Calculated properties

At the PBE+D3(BJ) level, SbNbCl4I4 (#65) (remark: doubtful: the cells may differ in a second way, such as a distortion that only some of them made, so their differences needn't come from the stated change) shows an energy per atom referenced to the Imm2 atomic arrangement of 2.796 meV per atom.
At the rigid-ion Morse (force field) level, BaSrTi2O6 (Amm2) (remark: doubtful) shows an energy per atom referenced to the Imm2 atomic arrangement of -5.666 meV per atom.
According to PBE, Ga3AsSb2 (Cm) (Cm order) (remark: doubtful: it includes the strain energy of another functional's geometry) has an energy per atom referenced to the Imm2 atomic arrangement of -0.019 meV per atom.
According to r2SCAN, Al3PAs2 (#9) (remark: doubtful: it includes the strain energy of another functional's geometry) has an energy per atom referenced to the Imm2 atomic arrangement of -0.448 meV per atom.